Calculated properties

formula & space group & theory & remark & ΔH_mix relative to MgAu (Pm-3m) and MgAg (Pm-3m) [meV/atom] \\
\hline
AuAgMg2 & P4/mmm & SevenNet-l3i5 (machine-learned potential) & doubtful: the cell and its end members may not have kept one structure & 3.114 \\